DFT results

| formula | symmetry | case | functional | result |
|---|---|---|---|---|
| RhIr₄ (101̄1) | R3̄m, rhombohedral | 9.3-Å-thick slab | PBEsol | electronic DOS in a window of about ±0.2 eV centered on the Fermi energy 1.237 states/eV per atom |
| CsCoF3 | P63/mmc | (11-20) surface, 9.3 Å film | PBEsol | electronic DOS in a window of about ±0.2 eV centered on the Fermi energy 1.002 states/eV per atom; spin polarization P close to the Fermi level -100 %; maximum atom-resolved spin moment 2.606 μB |
| ε-Ti2N | P42/mnm | - | N12 | electronic DOS in a window of about ±0.2 eV centered on the Fermi energy 0.502 states/eV per atom |
| Ni₇Co₂Fe₃ (001) | C2, monoclinic | 12.1-Å-thick slab | PBEsol | electronic DOS in a window of about ±0.2 eV centered on the Fermi energy 0.892 states/eV per atom; maximum atom-resolved spin moment 2.823 μB |